Computed values

DFT (PBEsol) gives the band of the O-H stretch of hydrogen-bonded OH bonded to Si (one mode per cell) at the reacting site before the step Hf-O-H* + Ti(OMe)4 → Hf-O-Ti(OMe)3* + MeOH (earlier: HfCl4 binds at O-H and loses Cl as HCl, then H2O replaces the grafted group's Cl with OH, releasing HCl (three times)) on α-cristobalite SiO2(101) with 4.9 single silanols per nm² (1.6 nm² cell) (remark: not checked against measurements) an infrared intensity (per cell, field normal to the surface) of 290 km/mol.
DFT (PBEsol) gives the band of the twist of GeH2 bonded to two Ge (one mode per cell) at the reacting site after the step Ge2H6(g) → Ge2H5* + H* (at the two atoms of one dimer (bare Ge and bare Ge)) on clean Si(001)-2×1 (2.4 nm² cell) (remark: not checked against measurements; the product may have lower forms; rough, from few k-points) an infrared intensity (per cell, summed over both in-plane directions) of 15 km/mol.